{"formula": "the reaction HCOOH* → HCOO* + H* on Ru(0001) precovered with 2.9 tmm per nm²", "case": "1.02 nm² cell, tmm: trimethylenemethane", "xc": "harmonic transition-state theory on rev-vdW-DF2", "remark": "this method missed its lab check on clean surfaces' barriers; the barrier may be too high, as the path starts above the reactants' lowest state", "200 °C forward rate constant, log10(k/s⁻¹)": 10.0, "300 °C forward rate constant, log10(k/s⁻¹)": 10.7, "400 °C forward rate constant, log10(k/s⁻¹)": 11.1, "log10 of the backward rate constant in site⁻¹ s⁻¹ at 300 °C and unit coverages": 1.9}
{"formula": "amorphous In-Zn oxide (In:Zn = 1:2)", "case": "O atom (bonded to 2 In and 2 Zn; 2.87 Å from the defect) at an O vacancy holding two H (charge +2; as one H on metal and a hydroxyl; the missing O was bonded to 2 In and 2 Zn; nearest metals In at 2.1 Å, Zn at 2.1 Å, Zn at 2.4 Å, In at 2.8 Å and Zn at 3.0 Å)", "xc": "r²SCAN", "remark": "not checked against measurements; a learned potential made the glass; without the cell's charged background, about 0.2 eV higher per unit of positive charge; with the core hole its sign may differ", "initial-state contribution to the O 1s binding energy shift from the average over O atoms in the defect-free film [eV]": -0.05, "O 1s binding energy shift in the initial-state approximation, relative to the same atom without the defect [eV]": 0.20}
{"formula": "low-cristobalite SiO2(101) with 4.9 NH2 per square nanometre", "case": "etch step (*O)SiF3 + HF(g) → *OH + SiF4(g) (HF breaking the last Si-O back bond; once the site has reacted with 2 HF), cell area 1.63 nm²", "xc": "HSE06-D3(BJ)//r2SCAN+rVV10 with a CCSD(T) cluster correction", "remark": "not checked against measurements; a better way to the gas may need less; the surface is metastable, as it has a lower form", "desorption energy of the gas-phase product [eV]": 0.43}
{"formula": "α-Al2O3", "sg": "R-3c", "case": "W on Al's site, net spin 1 μB at charge +2 and 2 μB at charge +1", "xc": "r²SCAN", "remark": "a lower state was found; this method missed its lab check", "(+2/+1) level relative to the valence band maximum [eV]": 2.48, "(+2/+1) level's depth below the conduction band minimum [eV]": 4.67}
{"formula": "4H-SiC", "case": "H_i–O_i, spin-polarized, total moment 1 μB at charge state 0 and 0 μB at charge state -1, not the lowest-energy structure but a metastable one at charge state 0", "xc": "DD-r2SCAN", "remark": "one charge is never the lowest (negative U); such values missed their lab check", "vertical photoluminescence energy for electron capture at charge 0 [eV]": 1.98, "optical ionization energy (vertical) for electron detrapping from charge -1 [eV]": 3.18, "vertical optical emission energy, defect to valence band, charge -1 before capture [eV]": 0.33, "vertical optical ionization energy, hole to the valence band, initial charge state 0 [eV]": 1.53}
{"formula": "a-InGaZnO (In:Ga:Zn = 3:1:1)", "case": "O atom (neighbours Ga at 1.85 Å (which has 4 O), In at 2.07 Å (6 O), In at 2.14 Å (6 O)), quenched sample no. 5, free of defects, convolved with a 1 eV broadening function, energies calibrated on the observed peak of ZnO", "xc": "r2SCAN with a full core hole", "remark": "not checked against measurements; a learned potential made the glass", "absolute height of the 1st of 2 peaks in the oxygen K-edge absorption spectrum [Mb]": 1.39, "X-ray absorption cross-section σ at the 2nd of 2 O K-edge peaks [Mb]": 0.85}
{"formula": "rutile (TiO2)", "case": "Co_Ti, charge -1, spin 2, about D2h symmetry, nucleus: Co with 6 O at 1.97 to 2.01 Å, part of the defect and with the most spin", "xc": "r2SCAN on HSE06 geometries", "remark": "the ground state is unsure", "N↑ − N↓ in the atom's Voronoi cell [electrons]": 3.053}
{"formula": "Rh(100) surface bearing a layer of atomic F", "case": "fluorine coverage 10.4 nm⁻²", "xc": "RPBE on rescaled rev-vdW-DF2 geometries", "remark": "the same calculation in rev-vdW-DF2 missed its lab check on pure metals", "integral adsorption energy per F atom relative to gaseous HF − ½ H2, negative if exothermic [eV]": 0.31}
{"formula": "N replacing O near the interface of an amorphous Al2O3 layer on amorphous InGaZn4O7", "case": "5.2 Å from interface 1 in a-Al2O3, coordinated by 3 Al", "xc": "HSE", "remark": "one site in one model", "total spin magnetisation in charge state +1 [Bohr magnetons]": 0.00, "shortest bond length of the N atom, to O, charge state +1 [angstrom]": 1.540, "intrinsic atomic orbital charge, N atom, q = +1 [e]": -0.67}
{"formula": "bixbyite In2O3", "case": "N_O, net magnetization 1 μB (q = +2), 0 μB (q = +1)", "xc": "HISS", "remark": "one charge is never the lowest (negative U); this method missed its lab check", "(+2/+1) level relative to the valence band maximum [eV]": 2.11, "(+2/+1) level's depth below the conduction band minimum [eV]": 1.43}
{"formula": "(NH2 + H)/AlN(10-10) at full coverage (one NH2 atop each surface Al, one H atop each surface N)", "case": "band of the symmetric Si-C stretch of CH3 bonded to Si (the higher in wavenumber of 2 such; one mode per cell) at the reacting site after the step N-H* + SiMe3(NMe2) → N-SiMe3* + HNMe2, 0.9 nm² surface cell", "xc": "rev-vdW-DF2", "remark": "the product may have lower forms", "average interatomic distance in the bonds that stretch [angstrom]": 1.890}
{"formula": "a-InGaZnO (In:Ga:Zn = 1:3:6)", "case": "O atom (bonded to 1 In, 1 Ga and 1 Zn; 2.50 Å from the defect) at interstitial H (charge +1; as a hydroxyl; nearest metals Zn at 2.5 Å, Zn at 2.5 Å, Zn at 2.6 Å, Ga at 3.1 Å and In at 3.6 Å)", "xc": "r²SCAN", "remark": "not checked against measurements; a learned potential made the glass; includes a lasting rearrangement of the glass; without the cell's charged background, about 0.2 eV higher per unit of positive charge; with the core hole its sign may differ", "initial-state contribution to the O 1s binding energy shift from the average over O atoms in the defect-free film [eV]": -0.28, "O 1s binding energy shift in the initial-state approximation, relative to the same atom without the defect [eV]": 0.08}